Computed values

Crystal; Space group; Case; Theory; Remark; Result; lab value
rock-salt BaS; -; +1.5% (111) biaxial strain; r2SCAN; -; "orientationally averaged effective hole mass (harmonic average) 0.648 mₑ; elastic strain energy 3.130 meV atom⁻¹; average in-plane normal stress (+ tensile, − compressive) 1.069 GPa"; -
MgGeN2; R-3m; +0.8% uniaxial strain along [0001]; PET-OMAD-S (machine-learned potential); -; volume per atom 9.5 A^3/atom; -
wurtzite ZnO; -; -1% [0001] uniaxial strain; PBEsol; -; "a-axis lattice constant 3.249 Å; lattice parameter c 5.173 Å; density 5.716 g cm⁻³; average nearest-neighbor distance 1.972 Å; minimum distance from Zn to its nearest neighbors 1.972 Å; maximum first-shell bond length around zinc 1.979 Å"; "unstrained ZnO (wurtzite, P63mc): a = 3.25, c = 5.213 Å (298 K); unstrained ZnO (zincite, P63mc): density = 5.6 g/cm³ (synthetic)"
NbTaSi; P3m1; -; PET-OMAD-S (machine-learned potential); without LO-TO splitting; highest phonon wavenumber at q = 0 (without LO–TO splitting) 457 cm^-1; -